cassiterite (tin dioxide), substitutional Sc impurity at the Sn site (Sc_Sn), charge -1, atom: Sn with 6 O at 2.04 to 2.08 Å, 3.2 Å from the defect by r²SCAN => ground-state Bader charge of Sn 2.57 e, Bader charge difference Δq of Sn (defective minus pristine crystal) -0.01 e